Computed values

- interface between Pt(111) and BN(110) (zinc blende type): r²SCAN+rVV10 interfacial spacing d 1.97 angstrom